[r²SCAN+D3(BJ)] OsHBr6 (space group C2/m, monoclinic), at 8 GPa: highest phonon frequency at q = 0 for the cell used in the calculation = 1137 cm-1, largest atomic spin magnetic moment = 1.429 μ_B
[MACE-MPA-0 (machine-learned potential)] La5YAu4Li2 (space group I4mm, tetragonal): mean atomic volume = 27.1 A^3/atom
[DFT (PBEsol)] LaBiO2I2 (space group P4mm, tetragonal): lowest ω_opt(Γ) (< 0 if imaginary) = 40.04 cm-1, mean electronic dielectric constant ε_∞ = 6.491, mean κ_lat (T = 300 K) = 3.061 W/m-K, lattice thermal conductivity perpendicular to the c axis at 300 K = 4.447 W/m-K, κ_L along the c axis at 300 K = 0.290 W/m-K, mean κ_lat of the monoisotopic crystal at T = 300 K = 3.062 W/m-K
[PBEsol+SOC] MnGaO3 (space group P6_3/mmc, hexagonal): magnetic moment = 0.80 μB per atom
[HSE06 hybrid DFT] Cd2SSe (space group P-4m2, tetragonal) (remark: doubtful: it includes the strain energy of another functional's geometry): E_form = -0.74 eV atom⁻¹
[r²SCAN+D3(BJ)] RhScBr6 (space group C2): mean atomic volume = 28.0 A^3/atom
[MACE-MPA-0 (machine-learned potential)] MoPt2Au2 (space group P-3m1, trigonal), +2% uniaxial strain along [1-100], other dimensions held: lowest ω_opt(Γ) (< 0 if imaginary) = 21.99 cm-1
[mBEEF] Mg2ZrCu (space group P4/mmm): density of electronic states g(E) within roughly 0.2 eV on either side of the Fermi level = 0.737 states/eV per atom, Fermi velocity averaged over the Fermi surface = 4.813 10⁵ m/s
[r2SCAN meta-GGA] Sc4Ru3In (space group P4/mmm, tetragonal): electron-phonon resistivity at 300 K = 14.4 μΩ-cm
[DFT (PBEsol)] RuGe (space group Pnma, orthorhombic), on the lattice of NiGe: density of electronic states g(E) within roughly 0.4 eV on either side of the Fermi level = 0.788 states/eV per atom, highest phonon frequency at q = 0 for the cell used in the calculation = 329.5 cm-1
[HSE06 hybrid DFT] lanthanum digermanide (LaGe2) (space group I4_1/amd, tetragonal), on the lattice of LaSi2 (remark: without LO-TO splitting): highest Γ-point phonon frequency = 305 cm-1
[HSEsol] Y2SeH4 (space group R-3m, rhombohedral): Debye temperature from elastic constants = 516.9 K
[DFT-LDA] CsRb3Tl2In2Te4 (space group Pm, monoclinic): calculated minimum direct band gap = 1.266 eV
[PET-OMAD-S (machine-learned potential)] InScAu2Si2 (space group P-6m2, hexagonal): E_form = -0.46 eV atom⁻¹
[DFT (PBEsol)] BaMgSnSe4 (space group P4/nbm), on the lattice of BaMgTiSe4: calculated energy band gap = 1.47 eV
[r2SCAN meta-GGA] In5N4P (space group R3m): E_form = -0.03 eV atom⁻¹